1. ZnGa₂Po₄ (I-42m): PET-MAD-S 1.6 (machine-learned potential) heat of formation -0.26 eV per atom